| Compound | System | Theory | Remark | Shortest bond from adsorbate Mo to surface Ru [angstrom] |
|---|---|---|---|---|
| Mo(C₆H₆)₂ on clean Ru(0001) | coverage 0.99 × 10¹⁴ cm⁻², molecular state | rev-vdW-DF2 | partly dissociated, with a bond stretched by over 18%; at best metastable, as a reacted form is lower in r2SCAN+rVV10 | 2.41 |